{"compound": "chalcopyrite BeSnAs2", "space_group": "I-42d, no. 122", "method": "r2SCAN", "net magnetization [μB/atom]": 0.0}
{"compound": "orthorhombic NaSc4S5", "space_group": "Immm, no. 71", "method": "r2SCAN", "net magnetization [μB/atom]": 0.0}
{"compound": "α-cesium perrhenate", "method": "r2SCAN+rVV10", "net magnetization [μB/atom]": 0.0}
{"compound": "monoclinic AgMnF4", "space_group": "P2_1/c, no. 14", "method": "r2SCAN", "remark": "the magnetic order is undecided", "net magnetization [μB/atom]": 0.7}
{"compound": "monoclinic MgGeBr4", "space_group": "P2/m, no. 10", "method": "r2SCAN+rVV10", "net magnetization [μB/atom]": 0.0}
{"compound": "tetragonal Sr2Cu6As5", "space_group": "I4/mmm, no. 139", "method": "r2SCAN", "net magnetization [μB/atom]": 0.0}
{"compound": "Li3Ni4SbO8", "space_group": "C2/m", "method": "r2SCAN+U", "net magnetization [μB/atom]": 0.2}
{"compound": "BaTiN2", "space_group": "P21/c", "method": "r2SCAN", "net magnetization [μB/atom]": 0.0}
{"compound": "orthorhombic Ag3AsSe4", "space_group": "Pmn2_1, no. 31", "method": "r2SCAN", "net magnetization [μB/atom]": 0.0}
{"compound": "La2Sc2O", "space_group": "P-3m1", "method": "r2SCAN", "net magnetization [μB/atom]": 0.0}
{"compound": "Cr4Sn3Ru(PO4)8", "space_group": "Cm", "method": "r2SCAN+U", "remark": "the magnetic order is undecided", "net magnetization [μB/atom]": 0.3}
{"compound": "rhombohedral Ni4ZnGa3", "space_group": "R3, no. 146", "method": "r2SCAN", "net magnetization [μB/atom]": 0.0}
{"compound": "Gd2SiI2", "space_group": "P-3m1", "method": "r2SCAN", "net magnetization [μB/atom]": 0.0}
{"compound": "monoclinic Sr4ZrSn5O16", "space_group": "Cm, no. 8", "method": "r2SCANh", "net magnetization [μB/atom]": 0.0}
{"compound": "orthorhombic ScZr2Sb", "space_group": "Cmcm, no. 63", "method": "r2SCAN+rVV10", "net magnetization [μB/atom]": 0.0}
{"compound": "BaTi4(PO4)6", "space_group": "R-3", "method": "HSE06", "net magnetization [μB/atom]": 0.0}
{"compound": "monoclinic RhCu47Sn16", "space_group": "Cm, no. 8", "method": "r2SCAN", "net magnetization [μB/atom]": 0.0}
{"compound": "orthorhombic ThRu", "space_group": "Cmcm, no. 63", "method": "r2SCAN", "net magnetization [μB/atom]": 0.0}
{"compound": "tetragonal Ga2GeSe", "space_group": "I-42d, no. 122", "method": "vdW-DF-cx", "net magnetization [μB/atom]": 0.0}
{"compound": "triclinic SrZnNi(PO4)2", "space_group": "P-1, no. 2", "method": "r2SCAN+U", "net magnetization [μB/atom]": 0.0}
{"compound": "monoclinic ZnFeSi2O6", "space_group": "C2/c, no. 15", "method": "r2SCAN+U+rVV10", "net magnetization [μB/atom]": 0.0}
{"compound": "tetragonal ZrGeTe", "space_group": "P4/nmm, no. 129", "method": "LDA", "net magnetization [μB/atom]": 0.0}
{"compound": "monoclinic Cs3FeO3", "space_group": "P2_1/c, no. 14", "method": "HSE06", "net magnetization [μB/atom]": 0.0}
{"compound": "orthorhombic Sr3Pd4In4", "space_group": "Immm, no. 71", "method": "r2SCAN", "net magnetization [μB/atom]": 0.0}